Within BEEF-vdW, NbNiSi(100) (space group #62) (9.3 Å thick layer) (remark: doubtful: it includes the strain energy of another functional's geometry) is found to have a surface energy of 2.97 J/m².